DFT results

* chalcopyrite AlAgSe2 (space group I-42d): r²SCAN total magnetic moment per atom 0.00 μ_B/atom
* LiCa2Si2 (space group P4/mbm): r²SCAN total magnetic moment per atom 0.00 μ_B/atom